Simulation summary

Calculations on adsorbed CH₃O on Mo(110) with preadsorbed O at 6.2 atoms/nm² (surface cell area 1.12 nm²) with rev-vdW-DF2 yield a shortest O–Mo bond length between adsorbate and surface of 2.10 Å, a C–H bond distance in the adsorbate of 1.10 Å and a C–O bond distance in the adsorbate of 1.45 Å.